DFT results

## MoS₂Se₂W (space group Cm), S_{W}[0] defect, periodic cell with 36 atoms
r2SCAN+D3(BJ) results
avg. 1NN radial relaxation around the defect (+ outward, − inward): 0.167 Å
greatest distance moved by any host atom: 0.399 Å

## BiSbSeTe₂ (space group P1), V_{Sb}[0] defect (next to 4 Se and 2 Te), periodic cell with 30 atoms
PBE+D3(BJ) results
avg. 1NN radial relaxation around the defect (+ outward, − inward): 0.159 Å
greatest distance moved by any host atom: 0.890 Å

## CNNb₂ (space group P3̄m1), C_{N}[0] defect, biaxially strained by +2% in the (0001) plane, cell of 36 atoms
PBEsol results
avg. 1NN radial relaxation around the defect (+ outward, − inward): -0.009 Å
greatest distance moved by any host atom: 0.022 Å

## GeHfN₈Si₂Sn₂ (space group Pm), V_{N}[0] defect (site 5 of 8), periodic cell with 28 atoms
LDA results
avg. 1NN radial relaxation around the defect (+ outward, − inward): -0.098 Å
greatest distance moved by any host atom: 0.277 Å

## alpha-AlLiO₂, V_{O}[0] defect, periodic cell with 28 atoms
PBEsol results
avg. 1NN radial relaxation around the defect (+ outward, − inward): 0.009 Å
greatest distance moved by any host atom: 0.054 Å

## Mg2SSe (space group R3m), neutral Mg vacancy (next to 1 S and 3 Se), 32-atom cell
r²SCAN results
avg. 1NN radial relaxation around the defect (+ outward, − inward): 0.168 Å
greatest distance moved by any host atom: 0.268 Å

## trigonal Se, V_{Se}[0] defect, periodic cell with 27 atoms
r2SCAN+D3(BJ) results
avg. 1NN radial relaxation around the defect (+ outward, − inward): -0.340 Å
greatest distance moved by any host atom: 0.415 Å

## C₃GeSi₄ (space group P4̄3m), Ge_{Si}[0] defect, periodic cell with 32 atoms
PBE results
avg. 1NN radial relaxation around the defect (+ outward, − inward): 0.082 Å
greatest distance moved by any host atom: 0.090 Å

## MoS₄V (space group P6̄m2), neutral vanadium-on-molybdenum antisite defect, periodic cell with 24 atoms
rev-vdW-DF2 results
avg. 1NN radial relaxation around the defect (+ outward, − inward): -0.052 Å
greatest distance moved by any host atom: 0.052 Å

## AgAlLi₂ (space group F4̄3m), Ag_{Li}[0] defect (next to 4 Al and 4 Li), periodic cell with 32 atoms
r²SCAN results
avg. 1NN radial relaxation around the defect (+ outward, − inward): -0.017 Å
greatest distance moved by any host atom: 0.040 Å

## AsS₂Sb₂ (space group C2/m), V_{As}[0] defect, periodic cell with 30 atoms
r²SCAN results
avg. 1NN radial relaxation around the defect (+ outward, − inward): -0.067 Å
greatest distance moved by any host atom: 1.001 Å

## CoNi₃Si₈ (space group Pm3̄m), Si_{Ni}[0] defect, periodic cell with 24 atoms
PBEsol results
avg. 1NN radial relaxation around the defect (+ outward, − inward): 0.082 Å
greatest distance moved by any host atom: 0.082 Å

## Ge₂In₂O₇ (space group Fd3̄m), V_{In}[0] defect, periodic cell with 44 atoms
LDA results
avg. 1NN radial relaxation around the defect (+ outward, − inward): 0.112 Å
greatest distance moved by any host atom: 0.121 Å

## CdMg₃Te₄ (space group P4̄3m), Cd_{Mg}[0] defect, periodic cell with 32 atoms
PBE results
avg. 1NN radial relaxation around the defect (+ outward, − inward): 0.045 Å
greatest distance moved by any host atom: 0.045 Å

## ilmenite NiO₃Ti, V_{Ni}[0] defect, periodic cell with 40 atoms
PBEsol results
remark: not the ground state
avg. 1NN radial relaxation around the defect (+ outward, − inward): 0.116 Å
greatest distance moved by any host atom: 0.182 Å

## Ge₅Si₇ (space group P3m1), Ge_{Si}[0] defect (site 4 of 7), periodic cell with 48 atoms
PBE results
avg. 1NN radial relaxation around the defect (+ outward, − inward): 0.038 Å
greatest distance moved by any host atom: 0.047 Å

## In2PAs (space group P1), neutral In vacancy (site 3 of 6), 24-atom cell
PBEsol results
avg. 1NN radial relaxation around the defect (+ outward, − inward): -0.296 Å
greatest distance moved by any host atom: 0.402 Å

## TiWAs2 (space group Imm2), neutral W vacancy, under +1% of biaxial strain in the (010) plane ({100} on the underlying tetragonal axes), 36-atom cell
PBEsol results
avg. 1NN radial relaxation around the defect (+ outward, − inward): -0.035 Å
greatest distance moved by any host atom: 0.101 Å

## Al₄InN₆Sc (space group P3m1), V_{N}[0] defect (site 5 of 6), periodic cell with 36 atoms
PBEsol results
avg. 1NN radial relaxation around the defect (+ outward, − inward): -0.067 Å
greatest distance moved by any host atom: 0.079 Å

## Ge₃Si₈Sn (space group P3m1), Ge_{Si}[0] defect (site 3 of 8), periodic cell with 36 atoms
PBE results
avg. 1NN radial relaxation around the defect (+ outward, − inward): 0.044 Å
greatest distance moved by any host atom: 0.045 Å

## GeN₂OSi (space group Cm), V_{N}[0] defect (next to 1 Ge and 2 Si), periodic cell with 30 atoms
PBEsol results
avg. 1NN radial relaxation around the defect (+ outward, − inward): -0.066 Å
greatest distance moved by any host atom: 0.419 Å

## GeSi₇ (space group P4̄3m), Ge_{Si}[0] defect (next to 1 Ge and 3 Si), periodic cell with 32 atoms
r²SCAN results
avg. 1NN radial relaxation around the defect (+ outward, − inward): 0.036 Å
greatest distance moved by any host atom: 0.036 Å

## AgHf₂Sb₃ (space group P4̄m2), V_{Ag}[0] defect, periodic cell with 24 atoms
PBEsol results
avg. 1NN radial relaxation around the defect (+ outward, − inward): -0.052 Å
greatest distance moved by any host atom: 0.092 Å

## AgInTe₂ (space group R3̄m), Te_{In}[0] defect, periodic cell with 28 atoms
r²SCAN results
avg. 1NN radial relaxation around the defect (+ outward, − inward): 0.043 Å
greatest distance moved by any host atom: 0.043 Å